According to rev-vdW-DF2 on r²SCAN+rVV10 geometries, a single Al adatom on free-standing pristine monolayer h-BN under 4% biaxial tensile strain (remark: the same calculation in r2SCAN+rVV10 missed its lab check) has an adsorption energy at the most stable site, relative to the isolated atom (positive = bound) of 0.39 eV and an ETS − E_free atom for penetration through the sheet of 4.60 eV.